DFT results

Task: estimate the optB88-vdW result for a phosphorus-on-boron substitution in AlB2-type CrB₂ (12.5% P substitution).
Answer: mean density of states in a window of roughly ±0.4 eV centred on EF 0.609 states/eV per atom, spin polarization near the Fermi level 38.61 %, total spin moment per cell 7.853 μ_B and max. atomic spin moment ms 1.981 μ_B

Task: estimate the r2SCAN+SOC result for a neutral silver-site vacancy (5-fold site) in LaAg₂Al₂ in P4/nmm (cell size N_atoms = 40).
Answer: mean density of states in a window of roughly ±0.4 eV centred on EF 0.549 states/eV per atom